Calculated properties

crystal & symmetry & system & method & distance between Ta and its nearest neighbor Se in the 0 charge state [Å] & off-center distance of the Ta dopant, charge state 0 [Å] \\
\hline
magnesium zinc selenide MgZn7Se8 & F-43m, no. 216 & substitutional Ta on the Mg site, ordered alloy & DD-RSH-CAM & 2.49 & 0.38 \\